Calculated properties

compound & system & functional & remark & solution energy (taking up bixbyite Lu2O3 and giving off rutile TiO2) [eV per Lu] & change on doping in the vacuum-level step (face near the dopants minus far face) [eV] \\
\hline
freestanding (110)-oriented rutile TiO$_2$ (P42/mnm) film 6 cation layers thick & 2×1 cell, bare, doped with 2 Lu for Ti and 1 O vacancy per 38 Å² cell, dopants in the outermost cation layer & r2SCAN on r2SCAN+rVV10 geometries & not checked against measurements & 0.587 & -0.55 \\